According to HISS + transition-state theory with r2SCAN prefactors, an O vacancy in amorphous In-Ga-Zn oxide (In:Ga:Zn = 2:1:1) (171-atom sample no. 4) (remark: a learned potential made the glass; not checked against measurements; the highest saddle's energy is only estimated; corrected for the glass's own relaxation) has an Ea of defect diffusion in charge state +2, 100–400 °C of 1.06 eV and a log10 of the pre-exponential factor of the diffusion coefficient in cm²/s, q = +2, from 100 to 400 °C of -2.0.
According to r2SCAN+rVV10, Zn and Ge co-doped wurtzite GaN (4.17% and 4.17% of cation sites, respectively) (relaxed lattice parameters and positions (zero stress), one Ga44Zn2Ge2N48 SQS, no configurational averaging) (remark: not checked against measurements) has an a lattice parameter of 3.177 angstrom and a unit-cell dimension along the c axis of 5.177 angstrom.
At the ωB97M-V//ωB97X-D3(BJ) level, the gas-phase dissociation YCl2(OEt)⁻ → YCl(OEt) + Cl⁻ (remark: not checked against measurements) shows a reaction energy for dissociation at 0 K of 2.77 eV.
According to r2SCAN+rVV10, one W atom on free-standing monolayer 1T-HfS2 with one S vacancy in the upper face (at the transition state for passing through) has a height above the mid-plane of the sheet of -0.22 angstrom, a q_Bader(W) of 0.36 e, a Hirshfeld moment on W of 0.57 μ_B, a net spin magnetization of 2 μ_B, a minimum W–S distance of 2.31 angstrom and a minimum W–Hf distance of 2.64 angstrom.
According to LAK on r2SCAN geometries, an O atom (bonded to 2 In and 1 Ga at 1.86 to 2.10 Å) in a-InGaZnO (In:Ga:Zn = 4:2:3) (melt-quench model no. 6, without defects) (remark: such values missed their lab check; a learned potential made the glass) has an oxygen-17 quadrupolar coupling C_Q of 4.10 MHz.
At the r2SCAN-D4//ωB97X-D3(BJ) level, gaseous Ru(acac)⁺ (triplet, cation of: (acetylacetonato)ruthenium) shows a relative electronic energy of the quintet state (triplet = 0) of 0.38 eV.
According to HISS, an undercoordinated C atom with three Si neighbours near the interface of 4H-SiC/SiO2 on the polar faces of the 4H-SiC (0.9 Å deep in 4H-SiC, interface 2, C-face (000-1) 4H-SiC/SiO2) (remark: one site in one model; the same calculation in HSE06 failed its lab check) has an effective correlation energy U (negative for negative-U behavior), charge state 0 of 2.39 eV.
According to PBEsol, Y,Ti-codoped polar orthorhombic (Pca2_1) ZrO2 with Y on 6.25% and Ti on 3.12% of the cation sites and compensating vacancies on 1.56% of the O sites (fully relaxed (zero stress), one Zr29Y2TiO63 SQS realization, single ferroelectric domain, Voigt axes 1 ∥ long lattice vector and 3 ∥ P counted from fluorite) (remark: not checked against measurements) has an elastic modulus C44 of 73 GPa, an elastic modulus C55 of 71 GPa and an elastic modulus C66 of 106 GPa.
According to RPBE, O-segregated W(001)/TiN(001) coincidence interface (one solute per 0.80 nm² of interface, lattice-matched at 8:9 surface cells with a 45° twist, mismatch strain of -0.2% and -0.2% taken up by TiN) (remark: not checked against measurements; an idealized interface, with no sites tried inside the TiN) has a ΔE_seg for the lowest-energy segregation site, bulk W interstitial reference (negative = attractive) of -3.64 eV.
At the r2SCAN+rVV10//rev-vdW-DF2 level, NO/Ir(211) (supercell area of 1.09 nm²) shows an average E_ads at 0.9 adsorbates/nm², negative for exothermic adsorption of -3.02 eV, an average E_ads at 3.7 adsorbates/nm², negative for exothermic adsorption of -2.95 eV, an average E_ads at 5.5 adsorbates/nm², negative for exothermic adsorption of -2.74 eV, an average E_ads at 7.3 adsorbates/nm², negative for exothermic adsorption of -2.55 eV, an average E_ads at 9.1 adsorbates/nm², negative for exothermic adsorption of -2.47 eV and an average E_ads at 11.0 adsorbates/nm², negative for exothermic adsorption of -2.35 eV.
According to transition-state theory on HSE06-D3(BJ)//r2SCAN+rVV10, (cyclopentadienyl)tris(dimethylamido)hafnium adsorbed on a full inhibitor layer of butylphosphonic acid (bound by BuPO3H2 + OH* → PC4H10O3* + H2O; 3.3 per nm²), less one molecule per cell, on a-HfO2 (6.7 OH/nm²) (surface cell area 1.19 nm²) (remark: not checked against measurements; one patch of a glass that a learned potential made; with estimated vibrations) has an Arrhenius activation energy for molecular desorption (250 °C) of 1.20 eV, a common logarithm of k_des in s⁻¹ for the molecularly adsorbed species leaving intact at 150 °C of 4.8, a common logarithm of k_des in s⁻¹ for the molecularly adsorbed species leaving intact at 250 °C of 7.6 and a common logarithm of k_des in s⁻¹ for the molecularly adsorbed species leaving intact at 350 °C of 9.4.
According to HSE06, a single vacancy in c-silicon (charge +1, spin 1/2, about D2d symmetry, nucleus: Si with 4 Si at 2.35 to 2.37 Å, 5.96 Å from the atom with the most spin, mean of 8 alike) (remark: the ground state is unsure; may not be the lowest state of this charge; not fully relaxed; not the lowest state that a search found; rough, as it's sensitive to the k-mesh; the isotropic part lacks core polarization) has a ²⁹Si Fermi contact term of -3.57 MHz and a ²⁹Si dipolar hyperfine coupling T (A∥ = a_iso + 2T) of -0.98 MHz.
At the transition-state theory on r2SCAN+rVV10 level, the reaction WF6 → WF5* + F* at a full inhibitor layer of (dimethylamino)trimethylsilane (bound by SiMe3(NMe2) + H* → SiC3H9* + C2H7N; 2.8 per nm²) on a-SiO2 (4.1 OH/nm²) (cell footprint 1.45 nm², gas pressure set to 10 Pa) (remark: not checked against measurements; from a constrained structure, not a true saddle; includes a rearrangement of the surface; one patch of a glass that a learned potential made; the slab has a lower form; with estimated vibrations) shows a log10(ν / s⁻¹) of the reaction out of the adsorbed state at 400 °C of 10.6 and a log10 of the first-order rate constant for reaction of the adsorbed species, in s⁻¹, at 400 °C of 5.3.
At the HSE06 on r2SCAN geometries level, a Zn atom (bonded to 3 O; to 4 O without the defect; 1.91 Å from the defect) at an O vacancy (charge 0; the missing O was bonded to 1 In, 2 Ga and 1 Zn; nearest metals Ga at 1.6 Å, In at 1.6 Å, Zn at 1.9 Å, Ga at 3.2 Å and Ga at 3.2 Å) in a-InGaZnO (In:Ga:Zn = 1:2:1) (remark: such values missed their lab check; a learned potential made the glass; includes a lasting rearrangement of the glass) shows a ⁶⁷Zn quadrupolar coupling constant C_Q of 32.7 MHz.
At the r2SCAN with semicore states level, an O atom (bonded to 3 In at 2.05 to 2.17 Å) in a-InGaZnO4 (cooling rate 3 K/ps) (melt-quench model no. 1, without defects) (remark: such values missed their lab check; a learned potential made the glass) shows an oxygen-17 quadrupolar coupling C_Q of 4.78 MHz.
According to r²SCAN, decohesion at a (110) layer of tin atoms substituting for copper in copper (space group Fm-3m) (2.77 Sn atoms/nm² (1 per 4 primitive surface cells), charge-neutral supercell, cleaved between atomic layers 1.26 Å apart) (remark: this method missed its lab check) has a change in relaxed ideal work of fracture per Sn atom (energy at the new surface minus that in the bulk, negative if embrittling) of -1.63 eV and a change in relaxed work of separation ΔW_sep/W_sep,0 relative to the pure crystal of -19.7 %.
At the r2SCAN-D4//ωB97X-D3(BJ) level, the gas-phase ligand exchange Ru(C2H5)Cp(CO)2 + SiCl4 → RuCpCl(CO)2 + SiCl3CH2CH3 (remark: not checked against measurements; part of the path wasn't followed, so the barrier may be higher) shows an activation enthalpy at 298 K relative to the separated reactants on the singlet surface of 151.3 kJ mol⁻¹.
At the CCSD(T)//ωB97X-D3(BJ) level, dissociative electron ionisation of an isolated SnHCl3 molecule into SnCl3⁺, atomic hydrogen and 2 outgoing electrons (remark: not checked against measurements) shows a thermochemical threshold at 0 K of 11.64 eV.
At the LAK on r2SCAN geometries level, an O atom (of a hydroxyl; neighbours In at 2.18 Å (which has 5 O), In at 2.25 Å (5 O), In at 2.29 Å (6 O); H at 1.007 Å; 1.01 Å from the defect) at interstitial H (charge +1; as a hydroxyl; nearest metals In at 2.5 Å, In at 2.7 Å, In at 2.7 Å, Ga at 2.8 Å and Ga at 2.9 Å) in amorphous In-Ga oxide (In:Ga = 3:1) (remark: such values missed their lab check; a learned potential made the glass; includes a lasting rearrangement of the glass) shows an oxygen-17 quadrupolar coupling C_Q of -4.69 MHz and a quadrupolar asymmetry parameter ηQ of 0.49.
According to optB88-vdW//rev-vdW-DF2, NiSi2(111), Si-terminated: cyclo[C(CH)CCCHCH]* → CHC(C)CHCHC* (remark: the same calculation in rev-vdW-DF2 missed its lab check; the saddle has no imaginary mode on a rigid slab) has a barrier height from the adsorbed reactant to the transition state of 1.72 eV.
At the HSE06 ΔSCF on r2SCAN geometries level, a Ga atom (with a share of the trapped electrons; neighbours O at 1.88, 1.90 and 1.92 Å; nearest metal In at 2.59 Å; 2.57 Å from the defect) at an O vacancy holding one H (charge -1; as H on metal; the missing O was bonded to 2 Ga and 1 Zn; nearest metals Zn at 1.7 Å, Ga at 1.8 Å, Ga at 2.6 Å, Zn at 2.9 Å and In at 3.2 Å) in a-InGaZnO (In:Ga:Zn = 2:1:2) (remark: not checked against measurements; a learned potential made the glass; it may ionize in a larger cell; metals trap two of the electrons, and in HSE06 such forms are almost never as stable as charge +1; includes a lasting rearrangement of the glass; without the cell's charged background, about 0.2 eV higher per unit of positive charge) shows a gallium 2p core-level binding energy minus its mean value in the film without defects of -0.44 eV.
According to detailed balance with unit sticking on r2SCAN+rVV10//rev-vdW-DF2, Al(C2H5)F2 adsorbed on Al/Ir-terminated IrAl(110) (remark: the same calculation in rev-vdW-DF2 missed its lab check on binding energies) has a log10(k_des/s⁻¹) at 200 °C of -6.7, a log10(k_des/s⁻¹) at 300 °C of -2.4 and a log10(k_des/s⁻¹) at 400 °C of 0.6.
At the scalar-relativistic r2SCAN level, the sulfur–nickel neutral-atom pair in isolation (lowest electronic state found, positive when Ni carries the partial positive charge) shows a dipole moment at R = 1.8 Å of 3.40 D.
According to HSE06, V_O + N near the interface of a-Al2O3 on a-InGaZnO4 (1.5 angstroms inside the InGaZnO4 (amorphous) from interface 1) (remark: one site in one model; a metastable level; includes a wider rearrangement of the stack; this method missed its lab check) has a (0/-1) charge transition level above the VBM of amorphous InGaZnO4 of 1.60 eV.
At the r2SCAN+rVV10 level, one Ne atom on free-standing graphene with a divacancy whose 4 rim atoms are replaced by O shows a ΔE_ZPE from the free gas to the transition state for permeation of 0.054 eV.
According to r²SCAN, polar orthorhombic (Pca21) Hf0.5Zr0.5O2 with Te on 12.5% of the cation sites (stress-free, one quasi-random Hf14Zr14Te4O64 cell, lowest unconstrained path found for polarization reversal in 32 formula units) (remark: not checked against measurements) has a polarization switching barrier of 57.6 meV per formula unit.
According to r2SCAN on HSE06 geometries, F on O's site next to Mg on In's site in bixbyite In2O3 (space group Ia-3) (charge +1, spin 1/2, on the In site with 6 O at a mean 2.18 Å, about C1 symmetry, nucleus: In with 6 O at 2.13 to 2.30 Å, 4.83 Å from the atom with the most spin) (remark: the isotropic part lacks core polarization) has an indium-115 isotropic HFC constant of -64.2 MHz and an axial hyperfine parameter b for indium-115 (with A∥ = a + 2b) of 1.77 MHz.
According to LAK on r2SCAN geometries, an H atom (neighbours Zn at 1.71 Å (which has 4 O), Zn at 1.75 Å (3 O); nearest O at 2.42 and 2.52 Å) at interstitial H (charge 0; as H on metal; nearest metals Zn at 1.7 Å, Zn at 1.7 Å, Zn at 2.4 Å, Ga at 3.0 Å and Ga at 3.3 Å) in amorphous gallium zinc oxide with an atomic Ga:Zn ratio of 1:5 (remark: a learned potential made the glass; this form is never the stable one in HSE06) has a s contribution to the local spin moment in the PAW sphere of 0.143 electrons.
At the transition-state theory on HSE06-D3(BJ)//r2SCAN+rVV10 level, the reaction O-H* + MoO2Cl2 → O-MoO2Cl* + HCl at a full inhibitor layer of (dimethylamino)trimethylsilane (bound by SiMe3(NMe2) + H* → SiC3H9* + C2H7N; 2.5 per nm²), less one molecule per cell, on amorphous Si2N2O with 1.7 NH2, 3.4 OH and 3.4 NH per nm² (1.18 nm² cell, gas at 10 Pa) (remark: not checked against measurements; its edge-sharing tetrahedra may be unusually reactive; one patch of a glass that a learned potential made; the slab has a lower form; with estimated vibrations) shows a log10 of net reaction events per site per second at 250 °C, disregarding competing reactions of 4.2, a log10 of net reaction events per site per second at 400 °C, disregarding competing reactions of 3.7 and a log10 of net reaction events per site per second at 550 °C, disregarding competing reactions of 2.8.
At the LDA level, Ta- and N-doped o-HfO2 (Pca2₁), Ta on 3.12% of cation sites and N on 1.56% of anion sites (fully relaxed, one Hf31TaO63N SQS, uniform switching through the tetragonal P4_2/nmc structure) (remark: not checked against measurements) shows a polarization switching barrier of 80.3 meV per formula unit, a ΔE between final and initial polarization states, E_final − E_initial, with dopants kept on their original sites of -0.6 meV per formula unit and a half the switched polarization along c of 56.8 μC cm⁻².
At the r2SCAN+rVV10 level, the reaction Zr* + 4 F* + NH3(g) → Zr vacancy + ZrF4(NH3)(g) at a top Zr atom (originally bonded to 6 F) on β-phase ZrF4(100) (1.54 nm² supercell) (remark: not checked against measurements) shows an energy change of the overall reaction per etched atom of 2.39 eV.
According to B2GP-PLYP-D3(BJ)//ωB97X-D3(BJ), the gas-phase dissociation TaCl5(py) → TaCl4(py) + Cl (py: pyridine) (remark: not checked against measurements) has a D_0 of 3.85 eV.